Simulation summary

## in-plane F diffusion along the coincidence interface between Rh(111) and Si-terminated 3C-SiC(111), 4:3 coincidence cell, rotation angle 30°, SiC strained by 0.7% and 0.7%
RPBE results
remark: the same calculation in r2SCAN missed its lab check; an idealized interface
migration energy of the F–vacancy pair on Rh sites along [1̄01]: 2.24 eV
migration energy of the F–vacancy pair on Rh sites along [12̄1]: 2.24 eV
interstitial F migration energy along [1̄01]: 0.88 eV
interstitial F migration energy along [12̄1]: 0.88 eV